Calculations on Mn substituting for P (site 2 of 2) in CdP2 [Pna21] (1 in 16) with DFT (r2SCAN) yield a net spin moment of the cell of 4 μB and a largest spin moment on one atom of 3.719 μB.

With DFT (LDA), we obtain for Si substituting for P (next to 4 Al) in In2Al5P3As4 [R3m] (1 in 9) (remark: doubtful: the moment doesn't fit the electron count, so bands are partly filled on this k-mesh) a net spin moment of the cell of 0.896 μB and a largest spin moment on one atom of 0.234 μB.